Computed values

* In2GaSb3 (space group C2/m, monoclinic): GGA-PBEsol reflectance at 589 nm 78.70 %, refractive index at 589 nm 2.735, extinction coefficient at 589 nm 6.117, refractive index at 193 nm 0.507, extinction coefficient at 193 nm 2.222
* RuAl2 (space group I4/mmm, tetragonal), -2% [110] uniaxial strain: TASK reflectance at 589 nm 40.37 %, refractive index at 589 nm 4.367, extinction coefficient at 589 nm 0.699, refractive index at 193 nm 2.138, extinction coefficient at 193 nm 2.432
* Mn2FePtPd2 (space group P4mm, tetragonal), +3% [110] uniaxial strain: MS-PBEl (remark: not the ground state) reflectance at 589 nm 53.35 %, refractive index at 589 nm 2.483, extinction coefficient at 589 nm 3.026, refractive index at 193 nm 1.110, extinction coefficient at 193 nm 1.694
* antiperovskite Sr3SnO (space group Pm-3m): EV93 reflectance at 589 nm 35.52 %, refractive index at 589 nm 3.223, extinction coefficient at 589 nm 1.469, refractive index at 193 nm 0.808, extinction coefficient at 193 nm 1.339
* AgAl3 (space group P63/mmc): rSCAN reflectance at 589 nm 87.65 %, refractive index at 589 nm 1.217, extinction coefficient at 589 nm 5.874, refractive index at 193 nm 0.450, extinction coefficient at 193 nm 1.660
* Ga3AlN2Sb2 (space group Pm): GGA-PBEsol reflectance at 589 nm 49.21 %, refractive index at 589 nm 2.512, extinction coefficient at 589 nm 2.729, refractive index at 193 nm 1.157, extinction coefficient at 193 nm 2.060
* TaTi3C2Ge2 (space group Pmm2): GGA-PBEsol reflectance at 589 nm 49.39 %, refractive index at 589 nm 3.806, extinction coefficient at 589 nm 2.642, refractive index at 193 nm 1.581, extinction coefficient at 193 nm 2.540
* PdZrF6 (space group R-3), at 3 GPa: r²SCAN reflectance at 589 nm 3.847 %, refractive index at 589 nm 1.488, extinction coefficient at 589 nm 0.009, refractive index at 193 nm 1.368, extinction coefficient at 193 nm 0.196
* CuZnS2 (space group P3m1): r²SCAN reflectance at 589 nm 4.366 %, refractive index at 589 nm 1.114, extinction coefficient at 589 nm 0.436, refractive index at 193 nm 2.553, extinction coefficient at 193 nm 1.601
* W3CrO12 (space group I4mm, tetragonal): SCAN reflectance at 589 nm 26.56 %, refractive index at 589 nm 2.746, refractive index at 193 nm 1.145, extinction coefficient at 193 nm 1.656
* ordered CdSe0.8Te0.2 (space group I4/mmm, tetragonal), same cell size and shape as Sn5Se4Te: GGA-PBEsol reflectance at 589 nm 39.13 %, refractive index at 589 nm 3.909, extinction coefficient at 589 nm 1.260, refractive index at 193 nm 1.249, extinction coefficient at 193 nm 1.391
* Ga4PBi3 (space group P-43m, cubic): SCAN reflectance at 589 nm 41.38 %, refractive index at 589 nm 3.755, extinction coefficient at 589 nm 1.735, refractive index at 193 nm 0.872, extinction coefficient at 193 nm 2.210
* PdIn2F5 (space group P4/mmm, tetragonal), ε_biax = -1% in the (001) plane: r²SCAN (remark: doubtful: the k-mesh, or the interpolation on it, may be too coarse) reflectance at 589 nm 3.642 %, refractive index at 589 nm 1.467, extinction coefficient at 589 nm 0.060
* MoCo3Pt4 (space group I4/mmm, tetragonal): GGA-PBEsol reflectance at 589 nm 70.11 %, refractive index at 589 nm 3.476, extinction coefficient at 589 nm 5.146, refractive index at 193 nm 1.195, extinction coefficient at 193 nm 1.921
* B11 TiAu (space group P4/nmm), -3% biaxial strain in the (110) plane: r²SCAN reflectance at 589 nm 54.17 %, refractive index at 589 nm 3.650, extinction coefficient at 589 nm 3.199, refractive index at 193 nm 1.526, extinction coefficient at 193 nm 2.515
* mercury(II) oxide (space group R3m, rhombohedral): GGA-PBEsol reflectance at 589 nm 24.40 %, refractive index at 589 nm 2.480, extinction coefficient at 589 nm 1.005, refractive index at 193 nm 2.021, extinction coefficient at 193 nm 0.649 [measured: HgO (yellow, Pnma): refractive index 2.37]
* Pd6Se (space group R-3m), on the lattice of Pd6Te: r²SCAN reflectance at 589 nm 63.42 %, refractive index at 589 nm 2.380, extinction coefficient at 589 nm 3.821, refractive index at 193 nm 1.328, extinction coefficient at 193 nm 1.696
* D022 vanadium trialuminide, +2.4% shear, axes [100] and [001]: optB88-vdW reflectance at 589 nm 55.13 %, refractive index at 589 nm 5.247, extinction coefficient at 589 nm 2.784, refractive index at 193 nm 0.839, extinction coefficient at 193 nm 3.116
* ordered In0.5Al0.5P0.25As0.75 (space group Cmmm, orthorhombic): r²SCAN reflectance at 589 nm 43.65 %, refractive index at 589 nm 4.594, refractive index at 193 nm 1.333, extinction coefficient at 193 nm 2.256
* TiCoGe (space group P-62m, hexagonal), at 5 GPa: GGA-PBEsol reflectance at 589 nm 55.93 %, refractive index at 589 nm 3.578, extinction coefficient at 589 nm 3.393, refractive index at 193 nm 1.737, extinction coefficient at 193 nm 2.052
* Au3Zn (space group Immm, orthorhombic), same cell size and shape as Au3Al: r²SCAN reflectance at 589 nm 74.64 %, refractive index at 589 nm 1.251, extinction coefficient at 589 nm 3.829, refractive index at 193 nm 1.570, extinction coefficient at 193 nm 1.524
* Pb3Au2Zn2P4 (space group P-3m1, trigonal): GGA-PBEsol reflectance at 589 nm 56.23 %, refractive index at 589 nm 4.313, extinction coefficient at 589 nm 3.344, refractive index at 193 nm 1.031, extinction coefficient at 193 nm 2.080
* NiSeTe (space group P2_13, cubic): BEEF-vdW reflectance at 589 nm 61.06 %, refractive index at 589 nm 2.414, extinction coefficient at 589 nm 3.626, refractive index at 193 nm 1.628, extinction coefficient at 193 nm 1.598
* barium fluoride (space group P6_3/mmc, hexagonal), at 4 GPa: HSE06+BSE reflectance at 589 nm 7.106 %, refractive index at 589 nm 1.727, refractive index at 193 nm 2.049, extinction coefficient at 193 nm 0.000 [measured: BaF2 (Fm-3m) at ambient pressure: refractive index 1.47 (nominal over transparency range)]